First-principles data

According to HSE12, Cl6Li2Te (space group P-31c, trigonal) (remark: doubtful: it includes the strain energy of another functional's geometry) has an energy difference ΔE with respect to the P-31m arrangement having 67% dissimilar-atom pairs of -0.467 meV atom⁻¹.
At the r2SCAN50 level, S6Sn2Zr (space group P-31m, trigonal) (P-31m-ordered, unlike-pair fraction 33%) (remark: doubtful: it includes the strain energy of another functional's geometry) shows an energy difference ΔE with respect to the P-31m arrangement having 67% dissimilar-atom pairs of -35.70 meV atom⁻¹.
According to TPSS, PdPt2Se6 (space group P-31c, trigonal) (remark: doubtful: it includes the strain energy of another functional's geometry) has an energy difference ΔE with respect to the P-31m arrangement having 67% dissimilar-atom pairs of 3.025 meV atom⁻¹.
At the MS0 level, O6Sn2Ti (space group P-31m, trigonal) (P-31m-ordered, unlike-pair fraction 33%) (remark: doubtful: it includes the strain energy of another functional's geometry) shows an energy difference ΔE with respect to the P-31m arrangement having 67% dissimilar-atom pairs of -60.96 meV atom⁻¹.
At the PBEsol+SOC level, Br6GeMn2 (space group P-31m, trigonal) (P-31m-ordered, unlike-pair fraction 33%) (remark: doubtful: it includes the strain energy of another functional's geometry) shows an energy difference ΔE with respect to the P-31m arrangement having 67% dissimilar-atom pairs of 4.461 meV atom⁻¹.
At the HSE06 level, S6TiZr2 (space group P-31c, trigonal) (remark: doubtful: it includes the strain energy of another functional's geometry) shows an energy difference ΔE with respect to the P-31m arrangement having 67% dissimilar-atom pairs of -0.255 meV atom⁻¹.
According to r2SCAN+SOC, AuPd2Te6 (space group P-31c, trigonal) (remark: doubtful: it includes the strain energy of another functional's geometry) has an energy difference ΔE with respect to the P-31m arrangement having 67% dissimilar-atom pairs of 3.022 meV atom⁻¹.
According to rev-vdW-DF2, Ca2Cl6Pb (space group P-31m, trigonal) (P-31m-ordered, unlike-pair fraction 33%) has an energy difference ΔE with respect to the P-31m arrangement having 67% dissimilar-atom pairs of 3.606 meV atom⁻¹.
According to HSEsol, Ba3La6CoCu2 (space group P-31m) (P-31m order with 33% unlike pairs) (remark: doubtful: it includes the strain energy of another functional's geometry) has an energy difference ΔE with respect to the P-31m arrangement having 67% dissimilar-atom pairs of 9.221 meV atom⁻¹.
At the SG4 level, HfSe6Zr2 (space group P-31m, trigonal) (P-31m-ordered, unlike-pair fraction 33%) (remark: doubtful: it includes the strain energy of another functional's geometry) shows an energy difference ΔE with respect to the P-31m arrangement having 67% dissimilar-atom pairs of -0.014 meV atom⁻¹.
At the HSE06 level, Co2La6Pd (space group P-31c, trigonal) (remark: doubtful: it includes the strain energy of another functional's geometry) shows an energy difference ΔE with respect to the P-31m arrangement having 67% dissimilar-atom pairs of -0.787 meV atom⁻¹.
According to optB88-vdW, MoNb2O6 (space group P-31m, trigonal) (P-31m-ordered, unlike-pair fraction 33%) (remark: doubtful: it includes the strain energy of another functional's geometry) has an energy difference ΔE with respect to the P-31m arrangement having 67% dissimilar-atom pairs of -81.92 meV atom⁻¹.